Computed values

DFT-PBE predicts that HfO₈TiV₂ (P2) has a density of states within about 0.4 eV of the Fermi level of 0.384 states/eV per atom, a spin polarisation near the Fermi level of 97.38 % and a largest spin moment on one atom of 0.865 μB.
DFT-PBEsol predicts that AlAs₄Ga₃ (Pmm2) (+2% biaxial strain in the (100) plane, other dimensions held) (remark: without LO-TO splitting) has a top optical phonon of 346 cm⁻¹.
PBE+U gives manganese tetraborate (Pmn2₁) a volume of 8.3 Å³ per atom.
DFT-PBE predicts that YSc4N5 (Immm) (-3% biaxial strain in the (100) plane, other dimensions held) has an energy relative to the unstrained cell of 35.34 meV/atom and a mean in-plane stress, positive in tension of -16.23 GPa.
DFT-PBEsol gives wurtzite AlAs (P63mc) (on the lattice of GaAs) an elastic constant C33 of 151.0 GPa and an elastic constant C44 of 30.65 GPa.
DFT-PBEsol gives LaB2O4Cl (P-1) a theoretical smallest direct gap of 4.645 eV.
DFT-PBE gives P₂Te₃Y₄ (P6̄m2) a volume of 30.6 Å³ per atom.
DFT (LDA) gives sodium lanthanum titanate (Pmm2) (at 7.5 GPa) (remark: doubtful) a mean electron mass of 0.56 electron masses.
PBE+U gives Ba₃KO₁₂V₄ (Pmmm) an energy of formation of -2.70 eV per atom.
As measured, Mg2Ge (Fm-3m) has a formation enthalpy of -115 kJ/mol. DFT-r2SCAN predicts that antifluorite magnesium germanide has an energy of formation of -0.35 eV per atom.
DFT-PBEsol gives TiBiSc2O6 (R3) (on the lattice of TiBiFe2O6) a mean distance to the nearest neighbour of 1.997 Å and a mean distance from the Sc site to its 6 nearest neighbours of 2.067 Å.
MACE-MPA-0 (machine-learned potential) predicts that WTiP2Cl2 (P-6m2) (remark: doubtful: it includes the strain energy of another functional's geometry) has an energy of formation of -0.07 eV per atom.